Computed values

LaSi$_{2}$TaO$_{8}$ in I-4m2, V$_{\mathrm{La}}^{0}$ center, relative to the pure elements, supercell of 48 atoms by GGA-PBEsol => formation energy E$_{f}$ 14.25 eV
(110) B11 ZrAg surface in P4/nmm, 4.9 Å thin film by rev-vdW-DF2 => electronic density of states near the Fermi level (within about 0.2 eV) 1.159 states/eV per atom
Li$_{4}$Al$_{3}$GaC$_{4}$ in P-43m by PET-OMAD-S (machine-learned potential) => polycrystalline transverse sound velocity 6.253 km/s, Debye temperature (elastic) 953.0 K
TiMoN$_{2}$ in P-6 by GGA-PBEsol => cell volume per atom 10.3 Å³/atom